[DFT-HSE06] cubic CaF2 in Fm-3m, interstitial indium diffusion, fluorite-type, +1 charge state (remark: r2SCAN's barrier changed by -0.34 eV from the smaller supercell to the larger, so it may not be converged in the cell's size): migration energy (Em) for three-dimensional transport = 1.69 eV